| compound | system | functional | remark | E_seg vs. substitutional solute in bulk WSi2 (E_seg < 0: segregation favored) [eV] |
|---|---|---|---|---|
| Sb replacing Si at the (211) twin in C11b-structured WSi2 | Si-site substitution, d = 2.5 Å from the GB plane, GB area per solute 0.85 nm² | r2SCAN | not checked against measurements | -0.46 |